First-principles data

Task: estimate the HSE06+D3 result for SnBr4 (tin(IV) bromide) (space group I-42m, No. 121).
Answer: computed energy gap 4.00 eV

Task: estimate the PBEsol result for Nb4Cu3 (space group P6/mmm, No. 191).
Answer: lowest ω_opt(Γ) (< 0 if imaginary) 107.5 cm^-1

Q: What does SOGGA give for CoNiZn2 (space group I4/mmm, No. 139)?
A: The cell volume per atom is 11.3 Å³ per atom.

Q: What does SCAN give for ordered Sr1.5Ca0.5HgGe (space group P-4m2, No. 115)?
A: The ΔH_mix relative to Sr2HgGe (Fm-3m) and Ca2HgGe (Fm-3m) is 6.880 meV/atom.

Task: estimate the PBEsol result for Hf3RhCu2 (space group P4/mmm).
Answer: basal-plane ρλ 8.242 10⁻¹⁶ Ω m², ρ × λ parallel to the c axis 10.93 10⁻¹⁶ Ω m² and Poisson's ratio (Voigt–Reuss–Hill average) 0.389

Task: estimate the LAK result for MgHf3N4 (space group Pm-3m, No. 221).
Answer: computed energy gap 0.00 eV

Task: estimate the r2SCAN result for TaAl2 (space group Cmmm, No. 65).
Answer: cell volume per atom 15.9 Å³ per atom

Q: What does PBEsol on HSE06 bands + SOC give for ordered Ga0.75Al0.25N (space group I-42m, No. 121) (remark: doubtful)?
A: The μh (300 K, directional average) is 59.15 cm2/V·s, the basal-plane hole mobility at room temperature is 59.49 cm2/V·s, the mobility of holes in the c direction at room temperature is 58.48 cm2/V·s, the μh along the stress axis at room temperature is 58.48 cm2/V·s and the 300 K mobility of holes averaged over directions perpendicular to the stress is 59.49 cm2/V·s.